Computed values

indium mononitride (InN) (P6_3mc, No. 186), perfect basal screw dislocation, Burgers vector 1/3⟨11-20⟩, line along ⟨11-20⟩, core structure: shuffle set, in the middle of a six-membered ring, dipole array with cores 17 Å apart by r²SCAN (remark: not checked against measurements; the cell has little or no gap, so it may not be converged) → min. core bond angle 90 deg, max. bond angle in the core region 132 deg
boron monophosphide (BP) (F-43m, No. 216), Frank partial of interstitial type, Burgers vector 1/3⟨111⟩, line along ⟨110⟩, fault plane (111), core structure: 5/7 ring, with every atom fourfold, dipole array with cores 16 Å apart by r²SCAN (remark: not checked against measurements; the cell has little or no gap, so it may not be converged) → lower end of the bond-angle range at the B core 87 deg, widest bond angle at the boron core 133 deg
zinc telluride (ZnTe) (F-43m, No. 216), 90° Shockley partial, b = 1/6⟨112⟩, line direction ⟨110⟩, slip plane (111), lowest-energy core found, periodic dislocation dipole, core separation 20 Å by r²SCAN (remark: not checked against measurements; the cell has little or no gap, so it may not be converged) → lower end of the bond-angle range at the Zn core 86 deg, widest bond angle at the zinc core 138 deg
GaAs (F-43m), 90° Shockley partial, Burgers vector 1/6⟨112⟩, line along ⟨110⟩, glide plane (111), core structure: glide set, with the single-period reconstruction, dipole array with cores 20 Å apart by r²SCAN (remark: not checked against measurements; the cell has little or no gap, so it may not be converged) → lower end of the bond-angle range at the Ga core 97 deg, widest bond angle at the gallium core 135 deg
BAs (F-43m), Frank partial of interstitial type, Burgers vector 1/3⟨111⟩, line along ⟨110⟩, fault plane (111), lowest core structure found, dipole array with cores 17 Å apart by r²SCAN (remark: not checked against measurements; the cell has little or no gap, so it may not be converged) → lower end of the bond-angle range at the B core 52 deg, widest bond angle at the boron core 144 deg
carborundum (SiC) (P6_3mc, No. 186), basal 30° Shockley partial, 4H polytype, Burgers vector 1/3⟨1-100⟩, line along ⟨11-20⟩, glide plane (0001), core structure: glide set, with its core atoms paired along the line, dipole array with cores 17 Å apart by r²SCAN (remark: not checked against measurements) → lower end of the bond-angle range at the C core 89 deg, widest bond angle at the carbon core 128 deg, minimum Voronoi atomic volume deviation from the bulk value in the C dislocation core -5.3 %, max. ΔV/V_bulk of the atomic Voronoi cells at the C core 11.6 %
GaP (F-43m), perfect screw dislocation, Burgers vector 1/2⟨110⟩, line along ⟨110⟩, core structure: glide set, reconstructed with a double period, dipole array with cores 19 Å apart by r²SCAN (remark: not checked against measurements) → min. core bond angle 91 deg, max. bond angle in the core region 127 deg, minimum relative change in atomic Voronoi volume at the dislocation core, relative to bulk -4.0 %, most positive relative deviation of a core atom's Voronoi cell volume from its bulk value 8.3 %
ZnO (P63mc), basal 90° Shockley partial, Burgers vector 1/3⟨1-100⟩, line along ⟨11-20⟩, glide plane (0001), lowest core structure found, dipole array with cores 15 Å apart by r²SCAN (remark: not checked against measurements; the cell has little or no gap, so it may not be converged) → lower end of the bond-angle range at the Zn core 92 deg, widest bond angle at the zinc core 128 deg
aluminium arsenide (AlAs) (F-43m, No. 216), 30° Shockley partial, Burgers vector 1/6⟨112⟩, line along ⟨110⟩, glide plane (111), core structure: glide set, with its core atoms paired along the line, dipole array with cores 19 Å apart by r²SCAN (remark: not checked against measurements) → lower end of the bond-angle range at the Al core 87 deg, widest bond angle at the aluminum core 128 deg, minimum Voronoi atomic volume deviation from the bulk value in the Al dislocation core -4.9 %, max. ΔV/V_bulk of the atomic Voronoi cells at the Al core 8.7 %
GaN (P63mc), perfect basal screw dislocation, Burgers vector 1/3⟨11-20⟩, line along ⟨11-20⟩, core structure: glide set, reconstructed with a double period, dipole array with cores 16 Å apart by r²SCAN (remark: not checked against measurements) → min. core bond angle 86 deg, max. bond angle in the core region 133 deg, minimum relative change in atomic Voronoi volume at the dislocation core, relative to bulk -10.9 %, most positive relative deviation of a core atom's Voronoi cell volume from its bulk value 18.8 %
elemental silicon (Si) (Fd-3m, No. 227), 90° Shockley partial, Burgers vector 1/6⟨112⟩, line along ⟨110⟩, glide plane (111), core structure: glide set, with the single-period reconstruction, dipole array with cores 19 Å apart by r²SCAN (remark: not checked against measurements) → min. core bond angle 97 deg, max. bond angle in the core region 134 deg, minimum relative change in atomic Voronoi volume at the dislocation core, relative to bulk -6.1 %, most positive relative deviation of a core atom's Voronoi cell volume from its bulk value 6.3 %
cadmium(II) telluride (CdTe) (F-43m, No. 216), perfect 60° dislocation, b = 1/2⟨110⟩, line direction ⟨110⟩, slip plane (111), lowest-energy core found, periodic dislocation dipole, core separation 22 Å by r²SCAN (remark: not checked against measurements) → lower end of the bond-angle range at the Cd core 58 deg, widest bond angle at the cadmium core 153 deg, minimum Voronoi atomic volume deviation from the bulk value in the Cd dislocation core -14.5 %, max. ΔV/V_bulk of the atomic Voronoi cells at the Cd core 14.6 %
C (Fd-3m), Lomer edge dislocation, Burgers vector 1/2⟨110⟩, line along ⟨110⟩, glide plane (001), core structure: 5/7 ring, dipole array with cores 12 Å apart by r²SCAN (remark: not checked against measurements; the crystal between the cell's cores is strongly sheared) → min. core bond angle 98 deg, max. bond angle in the core region 129 deg, minimum relative change in atomic Voronoi volume at the dislocation core, relative to bulk -14.0 %, most positive relative deviation of a core atom's Voronoi cell volume from its bulk value 29.5 %
indium monoarsenide (InAs) (F-43m, No. 216), Lomer edge dislocation, Burgers vector 1/2⟨110⟩, line along ⟨110⟩, glide plane (001), core structure: 5/7 ring, dipole array with cores 21 Å apart by r²SCAN (remark: not checked against measurements; the cell has little or no gap, so it may not be converged; the crystal between the cell's cores is strongly sheared) → lower end of the bond-angle range at the As core 93 deg, widest bond angle at the arsenic core 127 deg
aluminium nitride (AlN) (P6_3mc, No. 186), Frank–Shockley partial, b = 1/6⟨2-203⟩, ξ = ⟨11-20⟩, SF plane (0001), best core geometry from the search, dipole configuration under periodic boundary conditions, core spacing 16 Å by r²SCAN (remark: not checked against measurements) → lower end of the bond-angle range at the Al core 76 deg, widest bond angle at the aluminum core 128 deg, minimum Voronoi atomic volume deviation from the bulk value in the Al dislocation core -9.1 %, max. ΔV/V_bulk of the atomic Voronoi cells at the Al core 24.0 %
ZnS (F-43m), 90° Shockley partial, Burgers vector 1/6⟨112⟩, line along ⟨110⟩, glide plane (111), core structure: glide set, unreconstructed, dipole array with cores 18 Å apart by r²SCAN (remark: not checked against measurements) → lower end of the bond-angle range at the S core 98 deg, widest bond angle at the sulfur core 120 deg, minimum Voronoi atomic volume deviation from the bulk value in the S dislocation core -3.2 %, max. ΔV/V_bulk of the atomic Voronoi cells at the S core 7.9 %
germanium (Ge) (Fd-3m, No. 227), perfect 60° dislocation, Burgers vector 1/2⟨110⟩, line along ⟨110⟩, glide plane (111), core structure: glide set, with a 5/7 ring and a single period, dipole array with cores 20 Å apart by r²SCAN (remark: not checked against measurements; the cell has little or no gap, so it may not be converged) → min. core bond angle 79 deg, max. bond angle in the core region 151 deg
GaSb (F-43m), perfect 60° dislocation, Burgers vector 1/2⟨110⟩, line along ⟨110⟩, glide plane (111), core structure: glide set, with a 5/7 ring and a single period, dipole array with cores 21 Å apart by r²SCAN (remark: not checked against measurements) → lower end of the bond-angle range at the Sb core 82 deg, widest bond angle at the antimony core 139 deg, minimum Voronoi atomic volume deviation from the bulk value in the Sb dislocation core -6.8 %, max. ΔV/V_bulk of the atomic Voronoi cells at the Sb core 11.2 %
aluminum monophosphide (AlP) (F-43m, No. 216), perfect screw dislocation, Burgers vector 1/2⟨110⟩, line along ⟨110⟩, core structure: shuffle set, in the middle of a six-membered ring, dipole array with cores 19 Å apart by r²SCAN (remark: not checked against measurements) → min. core bond angle 90 deg, max. bond angle in the core region 131 deg, minimum relative change in atomic Voronoi volume at the dislocation core, relative to bulk -2.6 %, most positive relative deviation of a core atom's Voronoi cell volume from its bulk value 1.0 %